Simulation summary

Au3Sn2Sb2 (110) (C2/m), slab thickness = 12.1 Å | PBEsol | near-Fermi-level density of states (DOS, window half-width ≈ 0.2 eV) 0.456 states/eV per atom
ZrNi5B2 (100) (Immm), slab thickness = 5.1 Å | r2SCAN | near-Fermi-level density of states (DOS, window half-width ≈ 0.2 eV) 0.591 states/eV per atom
La2PtSi2 (010) (C2/m), slab thickness = 6.4 Å | r2SCAN | near-Fermi-level density of states (DOS, window half-width ≈ 0.2 eV) 0.745 states/eV per atom
LaRu2GeP (100) (I4mm), slab thickness = 4.1 Å | r²SCAN+SOC (remark: doubtful) | near-Fermi-level density of states (DOS, window half-width ≈ 0.2 eV) 0.790 states/eV per atom